Q: What does r2SCAN meta-GGA give for GaMg3 [I4/mmm, no. 139]?
A: The EFG V_zz (Ga) is 2.47 ×10²¹ V/m², the EFG asymmetry (Ga) is 0.00, the size of the Ga NMR quadrupolar coupling C_Q is 10.2 MHz and the highest ν_NQR(Ga) is 5.10 MHz.